Computed values

rev-vdW-DF2 predicts that TaSn2PtSe8 in P3m1 has an E_f of -0.40 eV per atom.
r2SCAN+SOC gives a neutral indium-on-zirconium antisite (In_Zr) (site 2 of 5) in ordered Zr3In0.75Ga0.25 in P4/mmm (supercell of 32 atoms) a density of states within about 0.4 eV of the Fermi energy of 0.856 states/eV per atom.
DFT (LDA) predicts that Ca2N2I in C2/c (remark: doubtful: it includes the strain energy of another functional's geometry) has an E_f of -1.54 eV per atom.
PET-OMat-S (machine-learned potential) gives CrMoCN in P3m1 a Hill shear modulus of 195.7 GPa, a Young's modulus (Voigt–Reuss–Hill average) of 482.8 GPa, a single-crystal elastic constant C11 of 471.2 GPa, a single-crystal elastic constant C12 of 132.6 GPa, a single-crystal elastic constant C13 of 226.5 GPa and a single-crystal elastic constant C33 of 697.8 GPa.
PET-OMat-S (machine-learned potential) gives MgS in F-43m a Hill shear modulus of 19.56 GPa, a Young's modulus (Voigt–Reuss–Hill average) of 52.48 GPa, a single-crystal elastic constant C11 of 70.27 GPa, a single-crystal elastic constant C12 of 47.79 GPa, a single-crystal elastic constant C44 of 28.33 GPa and a Voigt-Reuss-Hill Poisson ratio ν_VRH of 0.342.
RS-DDH gives BaInAgSSe2 in Cmcm a calculated bandgap energy of 0.95 eV.
hybrid DFT (HSE06) gives TbAg2Si2 in I4/mmm a density of states within about 0.4 eV of the Fermi energy of 0.189 states/eV per atom, a spin polarisation of the electronic states near the Fermi level of 2.44 % and a highest spin moment of any atom of 6.084 μB.
DFT (r2SCAN) predicts that Mg4Pt3(0001) in R-3m (7.1 Å thick layer) has an average nearest-neighbor distance of 2.660 Å, a slab thickness between the outermost nuclei of 5.312 Å and a minimum atomic pair distance r_min of 2.656 Å.
PET-MAD-S 1.6 (machine-learned potential) predicts that a neutral aluminum-on-titanium antisite (Al_Ti) in Ti2MnPt2PdAl2 in P-4m2 (32-site supercell, all Δμ = 0 relative to the elemental phases) (remark: doubtful: it relaxed to a cell whose proportions differ from the given one's by over 8%) has a formation enthalpy of 0.10 eV.
r2SCAN+rVV10 predicts that the (001) surface of GeO2 in C2/m (10.5 Å film) has an E_vac − E_CBM of 5.36 eV.
r2SCAN+rVV10 predicts that Ir3Rh(100) in I4/mmm (9.5 Å thick layer) has a density of states within about 0.2 eV of the Fermi energy of 1.076 states/eV per atom.
hybrid DFT (HSE06) gives a thin film exposing the (001) face of AuAgIn (thickness ≈ 9 Å, Sn substituted for the outermost Au) a calculated bandgap energy of 0.00 eV.
hybrid DFT (HSE06) gives K2SnSeTe in P21/m an E_f of -0.91 eV per atom.
SevenNet-0 (machine-learned potential) gives FePt3Ga in C2/c an E_f of -0.41 eV per atom.
hybrid DFT (HSE06) predicts that LaPo (lanthanum polonide) in Fm-3m has a calculated bandgap energy of 0.00 eV.
DFT-PBEsol gives a lead-on-silver substitution (Pb_Ag) in wurtz-stannite Ag2CdSiS4 (1/8 substitution) an energy of substitution of 1.12 eV.
DFT-PBEsol predicts that a thin film exposing the (001) face of Ti2MoGe2Si4 (roughly 13 angstroms thick, using the ordered phase's crystallographic axes, outermost silicon atoms replaced by tin) has an average nearest-neighbor distance of 2.567 Å, a geometric thickness (center to center of the outermost atoms) of 11.74 Å and a first-neighbor distance from a substitutional site to the film's host atoms of 2.757 Å.
DFT (LDA) gives the (11-20) surface of CdO in P63/mmc (9.6 Å film) an ionization potential of 5.66 eV.
PET-MAD-S 1.6 (machine-learned potential) gives Mg6AuGa in I4/mmm a V/N of 20.1 Å³ per atom.
DFT (r2SCAN) predicts that a neutral calcium-on-magnesium antisite (Ca_Mg) (14-fold site) in CaMg8Al4 in C2/m (supercell of 26 atoms) has a density of states within about 0.4 eV of the Fermi energy of 0.387 states/eV per atom.
hybrid DFT (HSE06) gives a silver-on-zinc substitution (Ag_Zn) in MgZnGa in P-6m2 (1/12 substitution) (remark: doubtful: the cell's symmetry or starting geometry may have kept it from a lower structure) an energy of substitution of -0.17 eV.
PBEsol+U predicts that ErZn2 in Imma has a total magnetic moment per atom of 1.04 μ_B/atom.
DFT-PBEsol predicts that a neutral vacancy on the gold sublattice (V_Au) in Au2GeSb in R-3m (supercell of 28 atoms) has a density of states within about 0.4 eV of the Fermi energy of 0.425 states/eV per atom.
hybrid DFT (HSE06) gives a thin film exposing the (100) face of TaGa2Al (~11 Å slab cut parallel to {110} of the tetragonal parent structure, with Sn occupying the outermost Al sites) a calculated bandgap energy of 0.00 eV.